Compound, Case, Theory, Remark, Result
dissociation of adsorbed N2H4 into 2 adsorbed NH2 on Ir(211) with 1.8 preadsorbed CH2CHCH2 per nm², 1.09 nm² cell, RPBE//rev-vdW-DF2, any barrier to entering the layer is left out, energy of the transition state relative to the gas-phase reactant -0.41 eV
surface reaction MoO2I2_ads → MoOI2_ads + O_ads on Mo(110) with 10.7 × 10¹⁴ cm⁻² of preadsorbed Si, 1.12 nm² cell, RPBE//rev-vdW-DF2, "the surface itself rearranges; the layer rearranges into a higher form than its reference, and a lower one may exist; DFT didn't follow the whole path; a reactant or product has no intact minimum", "energy of the transition state relative to the gas-phase reactant -1.43 eV; energy of the transition state less that on the clean surface, both relative to the gas 2.21 eV"